{"compound": "Co7Fe", "space_group": "P4/mmm", "method": "r²SCAN", "remark": "doubtful: it includes the strain energy of another functional's geometry", "E_form [eV per atom]": -0.03}
{"compound": "ordered ZrS0.5Se0.5Te", "space_group": "P3m1", "method": "DFT-LDA", "E_form [eV per atom]": -1.12}